{"compound": "short-circuited metal-ferroelectric-metal capacitor with (001)-oriented Pca21 Hf0.5Zr0.5O2 and TiN(110) electrodes", "system": "8 cation planes thick, ordered alloy, rock-salt TiN strained to fit the film, abrupt single-domain model, polarization counted from cubic fluorite, at the interface that the polarization points toward", "method": "r²SCAN+rVV10", "remark": "not checked against measurements; the film reconstructed here", "areal density of contacts between oxygen in the film and titanium in the electrode [per nm²]": 15.1, "shortest O(film)–Ti(electrode) distance [angstrom]": 2.02, "mean contact distance d(O_film–Ti_electrode) [angstrom]": 2.10, "areal density of contacts between zirconium in the film and nitrogen in the electrode [per nm²]": 6.3, "shortest Zr(film)–N(electrode) distance [angstrom]": 2.08, "mean contact distance d(Zr_film–N_electrode) [angstrom]": 2.34}
{"compound": "indium zinc oxide (amorphous, 1 In per 1 Zn)", "system": "O atom (neighbours Zn at 1.95 Å (which has 4 O), Zn at 2.01 Å (4 O), In at 2.23 Å (4 O), In at 2.30 Å (7 O); 2.72 Å from the defect) at an O vacancy (charge +1; the missing O was bonded to 1 In and 3 Zn; nearest metals In at 1.7 Å, Zn at 2.2 Å, Zn at 2.4 Å, Zn at 2.9 Å and Zn at 3.3 Å)", "method": "r²SCAN", "remark": "a learned potential made the glass; it may ionize in a larger cell; this form is never the stable one in HSE06", "s-orbital spin population in the atom's PAW sphere [electrons]": 0.005, "atomic p spin population (PAW sphere) [electrons]": 0.056}
{"compound": "indium gallium oxide (amorphous, 3 In per 1 Ga)", "system": "In atom (bonded to 5 O and 1 H; to 6 O without the defect; 1.74 Å from the defect) at interstitial H (charge -1; as H on metal; nearest metals Ga at 1.7 Å, In at 1.7 Å, Ga at 2.6 Å, In at 2.9 Å and In at 3.4 Å)", "method": "r²SCAN", "remark": "not checked against measurements; a learned potential made the glass; usually not the lowest form at this charge; includes a lasting rearrangement of the glass; without the cell's charged background, about 0.2 eV higher per unit of positive charge; with the core hole its sign may differ", "initial-state chemical shift of the In 1s binding energy from its mean in the defect-free film [eV]": 0.07, "ΔEB(In 1s, initial state) with respect to the same site in the defect-free cell [eV]": -0.13}
{"compound": "bare W(110)", "system": "reaction Hf(NO3)4 → HfN4O12* (with its ring open) at a full inhibitor layer of aniline (bound by aniline → C6H6N* + ½ H2; 2.0 per nm²), 1.48 nm² cell", "method": "rev-vdW-DF2//r²SCAN+rVV10", "remark": "not checked against measurements; from a constrained structure, not a true saddle", "ΔETS (vs. separated reactants) [eV]": -3.55}
{"compound": "Co on Cu sites at the (211) twin boundary in θ-CuAl2", "system": "substituting for Cu 3.1 Å from the boundary plane, one solute atom per 0.74 nm²", "method": "r²SCAN", "remark": "not checked against measurements", "ΔE_seg from a substitutional site in bulk CuAl2 (negative = attractive) [eV]": -0.32}
{"compound": "anatase titanium dioxide", "system": "copper replacing titanium, charge 0, spin 3/2, about C2v symmetry, nucleus: Cu with 6 O at 1.96 to 2.02 Å, part of the defect and with the most spin", "method": "HSE06", "remark": "transition-metal guests' couplings missed their lab check; a lower, rearranged state exists; the orbital term is left out, and may be large", "b(⁶³Cu) in A∥ = a + 2b [MHz]": -3.30}
{"compound": "reaction Ir(MeCp)(chd)* → Ir(cyclo[C(CH2)CHCHCHCH])(chd)* + H* on Ir(111) precovered with 7.4 O per nm²", "system": "1.61 nm² cell, chd: 1,3-cyclohexadiene", "method": "harmonic transition-state theory on RPBE//rev-vdW-DF2", "remark": "an adsorbed state may be short-lived; the barrier may be too high, as the path starts above the reactants' lowest state; may be too fast, as any rise to the separated fragments isn't counted; the reactant is unbound in this method, so this means little", "log10 of the rate constant of the forward reaction in s⁻¹ at 200 °C": 1.2, "log10 of the rate constant of the forward reaction in s⁻¹ at 300 °C": 3.3, "log10 of the rate constant of the forward reaction in s⁻¹ at 400 °C": 4.7}
{"compound": "amorphous In-Ga-Zn oxide (In:Ga:Zn = 1:1:2)", "system": "O atom (bonded to 1 Ga and 2 Zn; 2.75 Å from the defect) at an O vacancy (charge +2; the missing O was bonded to 1 In and 3 Zn; nearest metals In at 2.1 Å, Zn at 2.3 Å, Zn at 2.5 Å, Zn at 2.8 Å and Ga at 3.4 Å)", "method": "HSE06 on r²SCAN geometries", "remark": "such values missed their lab check; a learned potential made the glass", "nuclear quadrupole coupling constant C_Q of ¹⁷O [MHz]": 5.15}
{"compound": "Σ67 (776)[1-10] symmetric tilt grain boundary in bcc Mo", "method": "r²SCAN", "remark": "this method missed its lab check", "grain boundary energy [J/m²]": 2.127, "V_exc per unit area [angstrom]": 0.28}
{"compound": "amorphous InGaZnO4 of low density (5.24 g/cm³)", "system": "In atom (with a share of the trapped electrons; neighbours O at 2.10, 2.13 and 2.25 Å; nearest metal In at 3.03 Å; 3.24 Å from the defect) at an O vacancy holding one H (charge -1; as H on metal; the missing O was bonded to 2 Ga and 2 Zn; nearest metals Ga at 1.8 Å, Zn at 2.5 Å, Ga at 2.9 Å, In at 3.3 Å and Zn at 3.5 Å)", "method": "r²SCAN", "remark": "a learned potential made the glass; it may ionize in a larger cell; metals trap two of the electrons, and in HSE06 such forms are almost never as stable as charge +1; includes a lasting rearrangement of the glass", "additional s electron count in the atom's sphere compared with its defect-free value": 0.22}
{"compound": "gaseous YMe", "system": "name: methylyttrium", "method": "binary-encounter-Bethe (BEB) theory on Hartree-Fock orbitals with an ωB97M-V threshold", "remark": "not checked against measurements; Hartree-Fock's electronic state may differ from DFT's", "electron-impact ionization rate constant (Maxwellian EEDF, Te = 2 eV) [m³/s]": 3.2e-15, "electron-impact ionization rate constant (Maxwellian EEDF, Te = 3 eV) [m³/s]": 1.2e-14, "electron-impact ionization rate constant (Maxwellian EEDF, Te = 5 eV) [m³/s]": 4e-14, "electron-impact ionization rate constant (Maxwellian EEDF, Te = 10 eV) [m³/s]": 1.2e-13}
{"compound": "acetylacetone (enol) adsorbed on bare monoclinic ZrO2(-111)", "system": "coverage 0.75 per nm², reacted: split into C5H7O2 (on Zr) and H (on O), 1 O-H bond opened", "method": "ωB97M-V//r²SCAN+rVV10", "remark": "other products may be lower", "reaction energy for chemisorption from the gas, with reaction at the surface (negative = exothermic) [eV]": -2.88}
{"compound": "the gas-phase reaction [GaMe]2 → 2 GaMe", "method": "r²SCAN-D4//PBE0-D3(BJ)", "ΔH_diss(298 K) [kJ/mol]": 50.3}
{"compound": "Pca2_1 ZrO2:(Y,Ti) with 6.25% Y and 3.12% Ti on the cation sublattice and 1.56% charge-compensating V_O on the O sublattice", "system": "stress-free, one quasi-random Zr29Y2TiO63 cell", "method": "HSE06", "remark": "not checked against measurements", "orientationally averaged ε∞": 4.62}
{"compound": "gaseous HfCp2H2", "system": "name: bis(cyclopentadienyl)dihydridohafnium", "method": "ωB97X-D3(BJ)", "ZPE correction [eV]": 4.993}
{"compound": "aqueous Si–N bond cleavage in Si(NH2)2F-NHSiH3 (Si3N4 cluster model) by H2O with the assistance of H3PO4", "system": "3 further explicit waters, etchant at 1 mol/L, associative path", "method": "ωB97M-V/C-PCM//B3LYP-D4", "remark": "this method missed its lab check", "ΔG(isolated reactants → adduct IM6) at 25 °C [kJ/mol]": -27.2, "Gibbs energy of the seventh transition state relative to the separated reactants (2 H transfers, 25 °C) [kJ/mol]": -17.4, "ΔG(INT7) vs. separated reactants (adduct, 25 °C) [kJ/mol]": -66.9, "Gibbs energy of the eighth transition state relative to the separated reactants (Si-N breaks, 25 °C) [kJ/mol]": -33.5, "relative Gibbs energy of the post-reaction complex (25 °C, separated reactants as zero) [kJ/mol]": -79.1}
{"compound": "Ti-substituted HfO2 with the tetragonal P42/nmc structure and an Ti cation fraction of 18.8%", "system": "stress-free, one quasi-random Hf26Ti6O64 cell", "method": "r²SCAN+rVV10", "remark": "not checked against measurements; the tetragonal cell is distorted, and is tetragonal only on average; the cell is held, and may deform if free", "orientationally averaged ε∞": 5.00}
{"compound": "a-SiO2 surface with OH coverage of 4.1 nm⁻²", "system": "etch step (*O)SiF3 + CH2F2(g) → *OCH2F + SiF4(g) (CH2F2 breaking the last Si-O back bond; once the site has reacted with 2 HF), at the Si that starts bonded to F at 1.56, F at 1.57, F at 1.57 and O at 1.60 Å, whose 1.60 Å bond breaks, 1.45 nm² cell", "method": "HSE06-D3(BJ)//r²SCAN+rVV10 with a ωB97M-V cluster correction", "remark": "r2SCAN+rVV10 missed its lab check on barriers; one patch of a glass that a learned potential made; one site of one small amorphous model; the surface is metastable, as it has a lower form", "energy barrier from the adsorbed reactants to the transition state [eV]": 2.12, "transition state energy ETS referenced to the free reactants [eV]": 1.82, "reverse barrier height measured from the adsorbed product state [eV]": 2.03, "effective barrier (largest energy rise from an earlier to a later state along the pathway, including desorption) [eV]": 2.12}
{"compound": "4H-silicon carbide", "space_group": "#186", "system": "nitrogen interstitial defect, net spin 0 μB at charge +1 and 1 μB at charge 0", "method": "HISS", "remark": "such values missed their lab check", "structural relaxation energy of the q = +1 state from the atomic positions of the q = 0 state [eV]": 0.51, "Huang-Rhys parameter for charge state +1, from the relaxed geometry of charge state 0": 6.0, "effective phonon frequency ħΩ for charge state +1 in the +1/0 configuration coordinate diagram [meV]": 79, "structural relaxation energy of the q = 0 state from the atomic positions of the q = +1 state [eV]": 0.54, "Huang-Rhys parameter for charge state 0, from the relaxed geometry of charge state +1": 6.2, "effective phonon frequency ħΩ for charge state 0 in the +1/0 configuration coordinate diagram [meV]": 83}
{"compound": "oxidation of the Si–Si bond in the silicon cluster model SiH(SiH3)2-SiH3 by HO2⁻ in aqueous solution", "system": "3 further explicit waters, etchant at 1 mol/L, multistep oxidation", "method": "r²SCAN-D4/SMD//B3LYP-D4", "remark": "this method missed its lab check", "Gibbs free energy of activation ΔG‡ at 25 °C for the greatest climb from the reactants or any previously reached minimum [kJ/mol]": 30.6, "log10(k_Eyring/s⁻¹) per bond at 25 °C with 1 mol/L etchant": 7.4}
{"compound": "the gas-phase ion-pair formation e⁻ + SiF2(OtBu) → SiF2⁻ + OtBu⁺ (rearranged) + e⁻", "method": "ωB97M-V//ωB97X-D3(BJ)", "remark": "not checked against measurements", "0 K thermochemical threshold energy [eV]": 8.36}
{"compound": "In2O3 in the amorphous state", "system": "O atom (neighbours In at 2.07 Å (which has 6 O), In at 2.24 Å (6 O), In at 2.25 Å (6 O), In at 2.28 Å (6 O)), defect-free, quenched sample 4, 1 eV broadening, energy scale calibrated to ZnO's measured peak", "method": "r²SCAN with half a core hole", "remark": "such values missed their lab check; a learned potential made the glass", "onset energy of the oxygen K-edge NEXAFS spectrum at the 0.25 Mb level [eV]": 531.15, "normalized first moment of the O K-edge XAS spectrum over 528–548 eV [eV]": 538.32, "energy position of peak 1 of 3 in the O K-edge X-ray absorption near-edge structure [eV]": 533.6, "O K-edge photoabsorption peak location (no. 2 of 3) [eV]": 537.6, "O K-edge XANES peak position (peak 3 of 3) [eV]": 544.5}
{"compound": "dissociation of Al(N(CH3)2)3F* into Al(N(CH3)2)2F* and N(CH3)2* on Al/Rh-terminated RhAl(110)", "method": "optB88-vdW//rev-vdW-DF2", "remark": "this method puts whole depositions too far uphill", "ΔE of reaction with adsorbates at infinite separation [eV]": -0.46}
{"compound": "amorphous InGaZnO_x (In/Ga/Zn molar ratio 4/2/3)", "system": "O atom (bonded to 3 In and 1 Zn; 2.78 Å from the defect) at an O vacancy (charge 0; the missing O was bonded to 2 In and 1 Ga; nearest metals Ga at 1.6 Å, In at 1.8 Å, In at 1.9 Å, In at 3.1 Å and Ga at 3.3 Å)", "method": "r²SCAN", "remark": "such values missed their lab check; a learned potential made the glass", "nuclear quadrupole coupling constant C_Q of ¹⁷O [MHz]": -2.35, "EFG tensor asymmetry": 0.75}
{"compound": "gas-phase dissociative ionization e⁻ + PCl2(OtBu) → PCl(OtBu) + Cl⁺ + 2 e⁻", "method": "B2GP-PLYP-D3(BJ)//ωB97X-D3(BJ)", "remark": "not checked against measurements", "0 K thermochemical threshold energy [eV]": 16.28}
{"compound": "amorphous Ga-Zn oxide (Ga:Zn = 1:2)", "system": "Zn atom (bonded to 4 O; 3.54 Å from the defect) at interstitial H (charge +1; as a hydroxyl; nearest metals Zn at 2.3 Å, Ga at 2.4 Å, Ga at 2.8 Å, Zn at 3.0 Å and Zn at 3.1 Å)", "method": "LAK on r²SCAN geometries", "remark": "such values missed their lab check; a learned potential made the glass; includes a lasting rearrangement of the glass", "nuclear quadrupole coupling constant C_Q of ⁶⁷Zn [MHz]": -4.9}
{"compound": "bare Ru(0001)", "system": "reaction Hf(MeCp)2Me(OMe) → Hf(MeCp)2(OMe)* + Me* (Hf(MeCp)2Me(OMe) = methoxo(methyl)bis(methylcyclopentadienyl)hafnium) at a full inhibitor layer of butylphosphonic acid (bound by BuPO3H2 → PC4H10O3* + ½ H2; 5.7 per nm²), 1.57 nm² cell, gas at 10 Pa", "method": "transition-state theory on r²SCAN+rVV10", "remark": "not checked against measurements; a surface atom is drawn up, over an unknown barrier; from a constrained structure, not a true saddle; the final products' energy is unknown; the reference layer relaxed to a lower form; the top may be a constrained point on the way into the layer; with estimated vibrations", "log10 of the net rate per site in s⁻¹ at 150 °C, ignoring competing reactions": -83.7, "log10 of the net rate per site in s⁻¹ at 250 °C, ignoring competing reactions": -68.6, "log10 of the net rate per site in s⁻¹ at 350 °C, ignoring competing reactions": -58.3}
{"compound": "elementary step *OH → *H + *O on the Si-terminated tetragonal MoSi2(112) surface", "method": "optB88-vdW//rev-vdW-DF2", "remark": "not checked against measurements", "ΔE of reaction with adsorbates at infinite separation [eV]": -0.15}
{"compound": "an isolated pair of neutral N and Br atoms", "system": "lowest electronic state found, relative to the separate atoms", "method": "scalar-relativistic Hartree-Fock", "remark": "not checked against measurements", "interatomic potential at 0.125 Å [eV]": 11495.7, "interatomic potential at 0.15 Å [eV]": 8274.4, "interatomic potential at 0.2 Å [eV]": 4754.5, "interatomic potential at 0.25 Å [eV]": 3051.7, "interatomic potential at 0.3 Å [eV]": 2073.1, "interatomic potential at 0.35 Å [eV]": 1418.4}
{"compound": "Si(100)-2×1:H, with a single H on every dimer atom", "system": "TiI4 adsorbed, 1.18 nm² cell", "method": "r²SCAN+rVV10", "change in the surface-normal dipole moment per cell on adsorption, positive if its positive end is on the vacuum side [e Å]": 0.00, "zero-point energy (ZPE) contribution to the adsorption energy [eV]": 0.01, "molar entropy of adsorption (harmonic) at 250 °C and 1 bar [J/(mol K)]": -181}
{"compound": "amorphous In-Ga-Zn oxide (In:Ga:Zn = 10:1:1)", "system": "O atom (bonded to 2 In and 1 Ga; 3.81 Å from the defect) at an O vacancy holding one H (charge +1; as H on metal; the missing O was bonded to 3 In; nearest metals In at 1.9 Å, In at 2.2 Å, In at 2.8 Å, In at 3.3 Å and In at 3.6 Å)", "method": "r²SCAN", "remark": "not checked against measurements; a learned potential made the glass; without the cell's charged background, about 0.2 eV higher per unit of positive charge; with the core hole its sign may differ", "initial-state chemical shift of the O 1s binding energy from its mean in the defect-free film [eV]": -0.38, "ΔEB(O 1s, initial state) with respect to the same site in the defect-free cell [eV]": 0.11}
{"compound": "gas-phase reaction SiMe3(NEtMe) → SiMe3 + NEtMe", "method": "a collision-limit estimate on ωB97M(2)//PBE0-D3(BJ)", "remark": "not checked against measurements", "upper-limit estimate of log10(k∞ / s⁻¹) at T = 200 °C": -24.5, "upper-limit estimate of log10(k∞ / s⁻¹) at T = 300 °C": -16.8, "upper-limit estimate of log10(k∞ / s⁻¹) at T = 400 °C": -11.4}